Calculated properties

L12 Ni$_{3}$Sn / r²SCAN / mass density 9.76 g/cm^3 / energy above the convex hull of competing phases 6 meV/atom / cohesive energy E$_{c}$ 4.43 eV/atom / density of states at the Fermi level 0.53 per eV per atom